Calculated properties

tetragonal Sr2IrO4 (P4/mmm) | PBEsol (remark: doubtful: the gap is so narrow that the bands may be inverted) | orientationally averaged effective hole mass (harmonic average): 0.587 m_e
AlB2-type CrB2 | SCAN | net spin moment: 0.68 μ_B/atom
cubic Sb2Ga2PAs3 (F-43m) | revTPSS (remark: doubtful: it includes the strain energy of another functional's geometry) | heat of formation: 0.21 eV per atom
paramontroseite VO2 (Pnma), -1% uniaxial strain along [001] | HSE06 | net spin moment: 0.33 μ_B/atom
AlB2-type WB2 | PBEsol | lowest optical-branch frequency at the BZ center (negative for an imaginary mode): 218.0 1/cm
monoclinic MoWPt4Si6 (Pm), (001) plane strained biaxially by -3% | r2SCAN | maximum first-shell bond length around molybdenum: 3.008 Å | (001) out-of-plane strain: 2.487 %
rhombohedral MgTiF6 (R-3) | PBEsol | volume per atom: 14.3 Å3/atom
FePTe (P21/c) | GLLB-SC | calculated band gap: 1.41 eV
trigonal InAl3SbAs3 (P3m1) | PET-MAD-S 1.6 (machine-learned potential) | volume per atom: 25.8 Å3/atom
stannite Cu2CdSnS4 (I-42m), -1% uniaxial strain along [100] | vdW-DF-cx | strain energy: 0.721 meV/atom | stress along the uniaxial loading direction (positive for tension): -0.336 GPa
orthorhombic BeSiN2 (Pna21), (001) plane strained biaxially by -0.75% | rSCAN | orientationally averaged effective hole mass (harmonic average): 1.110 m_e
rhombohedral In4AlP4Sb (R3m), uniaxial strain ∥ [0001]: -0.5% | mBEEF | strain energy: 0.854 meV/atom | stress along the uniaxial loading direction (positive for tension): -0.516 GPa
rhombohedral TbOF | PBEsol | max. atomic spin moment ms: 5.817 Bohr magnetons
rhombohedral Ag2Cu5 (R-3m) | BEEF-vdW | average DOS within approximately ±0.2 eV of the Fermi level: 0.281 states/eV per atom
orthorhombic MoCu3RuNi3 (Amm2) | PBEsol | calculated band gap: 0.00 eV
rhombohedral Cs4CdSc2Cl12 (R-3m), +2.25% shear deformation between [11-20] and [1-100] | PBEsol | strain energy: 0.554 meV/atom | τ_shear: 0.272 GPa
orthorhombic Ba2MnSe4 (Fmmm), uniaxial strain ∥ [100]: -3% | r2SCAN (remark: not the ground state) | volume per atom: 28.1 Å3/atom
trigonal PtSbSe (P3m1) | r2SCAN | average DOS within approximately ±0.2 eV of the Fermi level: 0.414 states/eV per atom | average electron speed at the Fermi level: 7.226 10⁵ m/s | energy difference ΔE with respect to the P213 phase: 84.77 meV/atom
Au3AsSSe3 (Cm) | PBEsol | heat of formation: 0.10 eV per atom
hexagonal Mo2GaC (P-6m2), +2.25% shear deformation between [1-100] and [11-20] | HSE06 | average electron speed at the Fermi level: 5.300 10⁵ m/s
rhombohedral Mg4ZnSe5 (R-3m) | vdW-DF | heat of formation: -1.18 eV per atom
trigonal Ta3MoN2 (P3m1) | MS1 | volume per atom: 13.0 Å3/atom
monoclinic Cu2HfTe3 (C2/m) | r2SCAN | heat of formation: -0.56 eV per atom
C6F4I2 (P21/c) | DD-r2SCANH | calculated direct band gap: 5.475 eV